First-principles data

[rev-vdW-DF2] α-cristobalite SiO2(101) with 4.9 single silanols per nm², band of the bend of SH bonded to Hf (mixed with the torsion of OH bonded to Si; one mode per cell) at the reacting site after the step O-HfCl3* + H2S → O-HfCl2(SH)* + HCl (earlier: HfCl4 binds at O-H and loses Cl as HCl), 1.6 nm² cell (remark: such values missed their lab check in r2SCAN+rVV10; the product may have lower forms): harmonic wavenumber = 597 cm-1